Computed values

crystal & system & theory & remark & principal ²⁹Si hyperfine value (smallest in size) [MHz] & principal ²⁹Si hyperfine value (middle in size) [MHz] & principal ²⁹Si hyperfine value (largest in size) [MHz] \\
\hline
diamond cubic Si & N on a lattice site adjacent to an O interstitial defect, charge 0, spin 1/2, about C1 symmetry, nucleus: Si with 4 Si at 2.35 to 2.36 Å, 5.81 Å from the atom with the most spin & hybrid DFT (HSE06) & the isotropic part lacks core polarization & -15.4 & -15.9 & -21.8 \\
3C-SiC & C monovacancy, 3C polytype, charge +1, spin 1/2, about Cs symmetry, nucleus: Si with 3 C at 1.86 to 1.90 Å, with the most spin & hybrid DFT (HSE06) & the isotropic part lacks core polarization & -107 & -110 & -163 \\